At the r2SCAN level, CaSO3 [P63] shows a formation energy of -2.34 eV/atom. Measurements on CaSO3 (phase not stated) find a formation enthalpy of -1156 kJ/mol, or -2.396 eV/atom (298 K).
According to HSE06, ScCrV₂O₆ (scandium chromium vanadium oxide) [R3, No. 146] has a formation energy of -2.88 eV/atom.
At the vdW-DF-cx level, ordered BiSe₀.₅S₁.₅ [Cmc2₁, No. 36] shows a formation energy of -0.32 eV/atom.
According to r2SCAN, Zr₂Ge₃ (zirconium germanide) [Cmcm, No. 63] (no spin) has a formation energy of -0.59 eV/atom.